* Sc5ZrPd4 intermetallic (P4/mmm): r²SCAN average partial charge on scandium by Bader partitioning 1.49 e, average partial charge on zirconium by Bader partitioning -0.82 e, average partial charge on palladium by Bader partitioning -1.65 e